First-principles data

When a neutral Ga interstitial in Mg3Y3Au2Ga [P-62m] (27-atom cell, from the pure elements) is calculated with r2SCAN, the defect formation enthalpy ΔH_f is 1.22 eV.